Formula, System, Functional, Remark, Result
"Al2O3(0001) (α phase, clean surface)", "surface O atom (bonded to 2 Al, and to Si of the adsorbate; 0.1 Å above the adsorbate-free surface's top heavy atom) beside the adsorbed product of the step SiMe2(NMe2)2 → SiMe2(NMe2)* + NMe2*, adsorbate coverage of 0.73 per nm²", PBEsol ΔSCF on r2SCAN+rVV10 geometries, "its lab check passed, but had no case like this; the product may have lower forms", "EB(O 1s) (adsorbate-free surface E_vac = 0, calibrated to one experimental line) 537.05 eV; O 1s CLS relative to the substrate component 1.59 eV"
bare GaN(000-1)-2×2 surface with Ga adatoms, "reaction AlCl3(g) → AlCl2* + Cl* (dissociative adsorption; AlCl2 goes to the N rest atom and Cl to the Ga adatom) at an adatom and the nearest rest atom (bare Ga and bare N), surface supercell of 1.05 nm²", HSE06-D3(BJ)//r2SCAN+rVV10, not checked against measurements, binding energy before reaction (negative if bound) -4.94 eV; reaction energy relative to the separated reactants -5.54 eV
isolated neutral Ir–Au diatomic system, "lowest electronic state found, relative to the separated-atom limit", scalar-relativistic PBE0, "not checked against measurements; lacks spin-orbit coupling, which matters here", energy relative to the separated atoms at R = 2 Å 0.956 eV; energy relative to the separated atoms at R = 2.2 Å -1.398 eV; energy relative to the separated atoms at R = 2.4 Å -2.129 eV
amorphous InGaZnO4 of low density (4.75 g/cm³), "O atom (of a hydroxyl; neighbours Ga at 1.87 Å (which has 4 O), Ga at 1.90 Å (4 O); H at 1.000 Å; 1.0 Å from the defect) at interstitial H (charge +1; as a hydroxyl; nearest metals Ga at 2.5 Å, Ga at 2.5 Å, Zn at 2.6 Å, In at 2.9 Å and In at 3.2 Å)", r²SCAN, such values missed their lab check; a learned potential made the glass; the structure isn't a minimum in HSE06, ¹⁷O C_Q 7.35 MHz; quadrupolar asymmetry parameter ηQ 0.45
reaction Ru(cymene)(tmm)* + O* → Ru(cymene)* + CH2C(CH2)CH2O* on Ru(0001), "cymene: p-cymene, tmm: trimethylenemethane", harmonic transition-state theory on optB88-vdW//rev-vdW-DF2, "the same calculation in rev-vdW-DF2 missed its lab check on barriers; the path may rise further; only an estimate, as no saddle converged", "log10 of the forward rate coefficient in s⁻¹ per surface site at 200 °C, for unit coverages of the reactants 2.3; log10 of the forward rate coefficient in s⁻¹ per surface site at 300 °C, for unit coverages of the reactants 4.3; log10 of the forward rate coefficient in s⁻¹ per surface site at 400 °C, for unit coverages of the reactants 5.7; log10 of the backward rate constant in site⁻¹ s⁻¹ at 300 °C and unit coverages -11.0"
Pca2_1 ZrO2 (011) slab in vacuum (8 cation layers), "polar axis c, with 1 × (O²⁻ added on the positive face and O²⁻ taken off on the negative face) per 38 Å² cell", r2SCAN+rVV10, not checked against measurements; it may have no barrier to the lower form; only metastable, average M–O_2c bond length on the negative polar face 2.06 Å; average Bader charge of O bonded to 2 cations at the negative polar face -1.33 e; average M–O_3c bond length on the negative polar face 2.13 Å; average Bader charge of O bonded to 3 cations at the negative polar face -1.32 e
bcc Mo Σ5 (310)[001] symmetrical tilt grain boundary with Sn impurity, solute concentration at the boundary of 1 atom/0.78 nm², RPBE, only its sign in r2SCAN was checked against measurements, "Rice-Wang change in cleavage work per impurity atom (negative when embrittling), impurity at its minimum-energy site on either cleaved surface -2.12 eV"
amorphous 4:1:1 indium-gallium-zinc oxide, "In atom (neighbours O at 2.01, 2.12, 2.16, 2.16 and 2.21 Å; nearest metal In at 3.08 Å; 3.91 Å from the defect) at an O vacancy (charge +1; the missing O was bonded to 3 In and 1 Zn; nearest metals In at 2.2 Å, In at 2.3 Å, Zn at 2.6 Å, In at 2.6 Å and Ga at 3.3 Å)", LAK on r2SCAN geometries, not checked against measurements; a learned potential made the glass; it may ionize in a larger cell; the isotropic part lacks core polarization; this form is never the stable one in HSE06, A_iso(¹¹⁵In) 165 MHz; smallest-magnitude principal value of the ¹¹⁵In hyperfine tensor 163 MHz; second-strongest principal hyperfine coupling to the indium-115 nucleus 164 MHz; principal ¹¹⁵In hyperfine coupling constant of greatest magnitude 169 MHz